Computed values

CoMnO4 in P2/m
functional: r2SCAN+U+rVV10 shifted to the HSE06 gap
computed onset above band gap: 0.29 eV
onset of direct absorption at 10 per μm: 3.09 eV
direct absorption at 589 nm: 0.00 per μm
efficiency of an ideal solar cell 0.5 μm thick by direct absorption: 7.8 %

La$_2$B$_5$ in #15
functional: DFT (r2SCAN)
magnetisation: 0.052 T
spin polarisation at Fermi level: 16 %

Cs2NpBr4F2 in C2/m
functional: r2SCAN+rVV10
magnetisation: 0.12 T

CaMg$_2$Ni in #63
functional: DFT (r2SCAN)
nearest neighbours (Mg–Ni): 2.69 Å
nearest neighbours (Ca–Ni): 3.03 Å

Li$_3$HfV$_2$S$_6$ in #12
functional: DFT (r2SCAN)
electron density of states mass: 13 m_e
effective density of conduction states at 300 K: 1.1e+21 per cm³
distance to the next conduction band of its spin: 0.82 eV
hole mass: 2.8 m_e
hole density of states mass: 2.8 m_e
effective density of valence states at 300 K: 1.2e+20 per cm³

Y$_2$CoCuC in #123
functional: DFT (r2SCAN)
field gradient Vzz (Cu): -0.29 ×10²¹ V/m²
field gradient's asymmetry (Cu): 0.00
quadrupole coupling size (Cu): 1.53 MHz
highest NQR line (Cu): 0.767 MHz
field gradient Vzz (C): -2.85 ×10²¹ V/m²
field gradient's asymmetry (C): 0.00

Rb2PbNpO6 in Fm-3m
functional: r2SCAN shifted to the HSE06 gap
direct absorption at 589 nm: 0.00 per μm
efficiency of an ideal solar cell 0.5 μm thick by direct absorption: 4.7 %

YFeCrO$_5$ in #14
functional: r2SCAN+U
mean Bader charge (Y): 2.28 e
mean Bader charge (Fe): 1.89 e
mean Bader charge (Cr): 2.08 e
mean Bader charge (O): -1.25 e

K$_2$Pa$_2$PuTe$_6$ in #12
functional: r2SCAN+rVV10
nearest neighbours (Pa–Te): 3.11 Å
nearest neighbours (Pu–Te): 3.18 Å
nearest neighbours (K–Te): 3.49 Å

monoclinic barium iridate in #12
functional: DFT (r2SCAN)
electrons per atom (filled shells, Ba 5p): 5.9
band centre from the Fermi level (filled shells, Ba 5p): -12.31 eV
electrons per atom (filled shells, Ir 5d): 6.7
band centre from the Fermi level (filled shells, Ir 5d): -4.15 eV
electrons per atom (filled shells, O 2p): 5.0
band centre from the Fermi level (filled shells, O 2p): -4.26 eV

KTlTe in Pnma
functional: r2SCAN+rVV10
field gradient Vzz (K): 1.18 ×10²¹ V/m²
field gradient's asymmetry (K): 0.30
quadrupole coupling size (K): 1.71 MHz
highest NQR line (K): 0.870 MHz
field gradient Vzz (Tl): 3.37 ×10²¹ V/m²
field gradient's asymmetry (Tl): 0.89

Cu$_3$NiSe$_4$ in #121
functional: DFT (r2SCAN)
formation energy: -0.21 eV per atom